Computed values

r2SCAN+SOC gives ordered MgPb2Se2.5Te0.5 [P3m1, no. 156] a mean electron effective mass of 0.46 electron masses.
r²SCAN predicts that BaScCuTe3 [P2_1/m, no. 11] has a mean electron effective mass of 0.55 electron masses.
HISS+SOC gives ordered CdS0.25Se0.5Te0.25 [I-42m, no. 121] a mean electron effective mass of 0.13 electron masses.
optB88-vdW gives KAgF2 [P6_3/mmc, no. 194] a mean electron effective mass of 0.56 electron masses.
PBEsol+D3(BJ) predicts that RbBeCl3 [Cmc21] has a mean electron effective mass of 0.44 electron masses.
r²SCAN gives NaMgAsO4 [I-4, no. 82] a mean electron effective mass of 0.48 electron masses.
GGA-PBEsol gives CuAsS2 [Pnma, no. 62] a mean electron effective mass of 0.40 electron masses.
GGA-PBEsol gives Sr2Lu2AgAuS6 [Amm2, no. 38] a mean electron effective mass of 0.73 electron masses.
r²SCAN gives Ba2Mg2P2O [I4/mmm, no. 139] a mean electron effective mass of 0.25 electron masses.
r2SCAN+D3(BJ) predicts that Ti3SO5 [P31m, no. 157] (remark: doubtful) has a mean electron effective mass of 1.84 electron masses.
GGA-PBEsol predicts that BaBi2O6 [P-31m, no. 162] has a mean electron effective mass of 0.44 electron masses.
r2SCAN+D3(BJ) gives InSnS3 [P-31m, no. 162] a mean electron effective mass of 0.18 electron masses.
N12 predicts that ZnInGaSe4 [I-4] has a mean electron effective mass of 0.13 electron masses.
r²SCAN gives Al2TeSe4 [I4/m, no. 87] a mean electron effective mass of 0.72 electron masses.
GGA-PBEsol gives BeAu2Br4 [I-42m, no. 121] a mean electron effective mass of 0.21 electron masses.
r²SCAN gives Bi3SbS3Te3 [Pm] a mean electron effective mass of 0.20 electron masses.
BEEF-vdW predicts that ordered RbHg0.5Zn0.5F3 [Fm-3m, no. 225] has a mean electron effective mass of 0.44 electron masses.
r²SCAN predicts that Cs2PbBr4 [C2/m, no. 12] (remark: doubtful) has a mean electron effective mass of 0.69 electron masses.
r2SCAN+SOC predicts that AgGa2AsSe2 [I-4m2, no. 119] (remark: doubtful: the gap is so narrow that the bands may be inverted) has a mean electron effective mass of 0.06 electron masses.
r²SCAN predicts that Pb2HfZrO6 [Imm2] has a mean electron effective mass of 0.39 electron masses.
GGA-PBEsol gives strontium zincate [R-3m, no. 166] a mean electron effective mass of 0.52 electron masses.
WC gives ordered Mg0.5Zn0.5O [R3m, no. 160] (-2% biaxial strain parallel to (0001)) a mean electron effective mass of 0.25 electron masses.
OFR2 predicts that In2MnZnF6 [Fm-3m, no. 225] has a mean electron effective mass of 0.44 electron masses.
HSE predicts that ordered Sc0.5Ga0.25Al0.25N [P3m1, no. 156] has a mean electron effective mass of 0.29 electron masses.